First-principles data

Q: What does r²SCAN+D3(BJ) give for NbZrV$_2$Se$_8$ (P2/m) (pressurized to 1 GPa)?
A: The magnetic moment is 0.20 μB/atom.

Q: What does r²SCAN+rVV10 give for ScMnGe (Pnma) (remark: not the ground state)?
A: The magnetic moment is 1.19 μB/atom.

Q: What does HSE06 give for DyMoO$_4$ (I4$_1$/amd)?
A: The magnetic moment is 0.67 μB/atom.

Q: What does TM give for double perovskite LiLa$_2$RuO$_6$ (biaxial ε$_∥$ = +2.4%, (001) plane)?
A: The magnetic moment is 0.30 μB/atom.

Q: What does GAM give for CuMn$_3$Ag$_2$ (Pm)?
A: The magnetic moment is 0.66 μB/atom.

Q: What does SCAN give for NiNbO$_3$ (R$\bar{3}$c)?
A: The magnetic moment is 0.20 μB/atom.

Task: estimate the PBEsol+SOC result for MnCo2Ga3 (P4/mmm).
Answer: magnetic moment 0.42 μB/atom

Q: What does optB88-vdW give for Fe$_3$Pt$_{12}$Al (P4/mmm) (remark: not the ground state)?
A: The magnetic moment is 0.78 μB/atom.

Q: What does PBEsol give for PbCoS$_2$ (P4/nmm)?
A: The magnetic moment is 0.04 μB/atom.

Q: What does HSE03 give for ZrCr$_2$MnO$_8$ (Cm)?
A: The magnetic moment is 0.58 μB/atom.

Q: What does HSE06 give for cubic double perovskite Ba$_2$GdNbO$_6$?
A: The magnetic moment is 0.70 μB/atom.

Q: What does AM05 give for Co$_4$Ga$_3$Sn (R$\bar{3}$m)?
A: The magnetic moment is 0.21 μB/atom.

Task: estimate the PBEsol+SOC result for FeCo3 (P-6m2).
Answer: magnetic moment 1.73 μB/atom

Q: What does LDA give for Ba$_2$FeTaO$_6$ (P4/mmm) (biaxial ε$_∥$ = -1.6%, (001) plane) (remark: not the ground state)?
A: The magnetic moment is 0.38 μB/atom.

Task: estimate the rSCAN result for CdMnTe$_2$ (R3m) (remark: not the ground state).
Answer: magnetic moment 1.25 μB/atom

Task: estimate the HSE06 result for SrCo$_2$SiGe (I4mm) (at the lattice parameters of SrRh$_2$SiGe) (remark: doubtful: the cell isn't fully relaxed).
Answer: magnetic moment 0.66 μB/atom

Task: estimate the r²SCAN result for NpH2 (Fm-3m) (+2.4% biaxial strain in the (001) plane, other dimensions held) (remark: not the ground state).
Answer: magnetic moment 1.25 μB/atom

Task: estimate the r²SCAN result for half-Heusler ErNiSb (F$\bar{4}$3m) (biaxial ε$_∥$ = +2%, (110) plane).
Answer: magnetic moment 1.00 μB/atom

Q: What does r²SCAN give for BaCo$_4$InO$_7$ (F$\bar{4}$3m)?
A: The magnetic moment is 1.00 μB/atom.

Task: estimate the PBEsol result for SrMnIn3 (Pm-3m) (-1% uniaxial strain along [001]).
Answer: magnetic moment 0.00 μB/atom

Task: estimate the PBEsol result for CoAu$_2$Pd (P4/mmm).
Answer: magnetic moment 0.49 μB/atom

Task: estimate the r²SCAN result for CoPt$_2$Cu$_2$Al (Fmm2) (remark: doubtful: the cells may be in different spin or electronic states, so their differences needn't come from the stated change).
Answer: magnetic moment 0.30 μB/atom

Q: What does BEEF-vdW give for FeNi$_4$Zn$_3$ (P4/mmm)?
A: The magnetic moment is 0.44 μB/atom.

Q: What does PBEsol+SOC give for CrCo$_3$ (Pmmn) (remark: doubtful)?
A: The magnetic moment is 0.29 μB/atom.